First-principles data

Formula & Space group & Method & Remark & Volume [Å³ per atom] \\
\hline
Sr2HgGe & Fm-3m, no. 225 & PET-OMAD-S (machine-learned potential) & - & 29 \\
Pd2NiF8 & C2/m & DFT-r2SCAN & not the ground state & 12 \\
WFe3Si2 & P4/mmm, no. 123 & DFT-PBEsol & - & 11 \\
Ba2Cu2HfS5 & C2/m & r2SCAN+rVV10 & - & 22 \\
Cs3ScF6 & Fm-3m & MS0 & - & 23 \\
BaPb3Ti2Nb2O12 & I4mm & DFT-PBEsol & - & 13 \\
Ni3Fe4Cu & Cmmm & PET-OMat-S (machine-learned potential) & - & 11 \\
Au8In2SnPbSb4 & Cmmm & DFT-HSE06 & - & 23 \\
YScSe2O6F2 & Pm, no. 6 & DFT-r2SCAN & - & 16 \\
Ti4PdCo & P2/m & DFT-r2SCAN & - & 15 \\
Ca3IrO6 & R-3, no. 148 & MACE-MPA-0 (machine-learned potential) & - & 14 \\
PdNiAu6 & I4/mmm, no. 139 & EAM (force field) & - & 16 \\
ordered Ta0.25Nb0.75Zn3 & P-6m2, no. 187 & SevenNet-l3i5 (machine-learned potential) & - & 16 \\
In3GaScAlP6 & C2, no. 5 & PET-OMAD-S (machine-learned potential) & - & 24 \\
SnGe6S5Te2 & Imm2, no. 44 & DFT-r2SCAN & - & 24 \\
CrFeCoGa & F-43m, no. 216 & DFT-PBEsol & - & 11 \\